Simulation summary

Calculations on vanadium (V, which isn't a vacancy) on Hf's site in monoclinic HfO2 [P21/c] with DD-RSH-CAM yield a shortest V–O separation, defect charge +1 of 1.68 angstrom, an off-centre displacement of the V atom at charge +1 of 0.22 angstrom, a shortest V–O separation, defect charge 0 of 1.82 angstrom, an off-centre displacement of the V atom at charge 0 of 0.14 angstrom, a shortest V–O separation, defect charge -1 of 2.01 angstrom and an off-centre displacement of the V atom at charge -1 of 0.06 angstrom. Calculations on vanadium at the zirconium position in monoclinic zirconium(IV) oxide with HSE06 hybrid DFT yield a shortest V–O separation, defect charge +1 of 1.69 angstrom, an off-centre displacement of the V atom at charge +1 of 0.23 angstrom, a shortest V–O separation, defect charge 0 of 1.81 angstrom, an off-centre displacement of the V atom at charge 0 of 0.17 angstrom, a shortest V–O separation, defect charge -1 of 2.02 angstrom and an off-centre displacement of the V atom at charge -1 of 0.07 angstrom.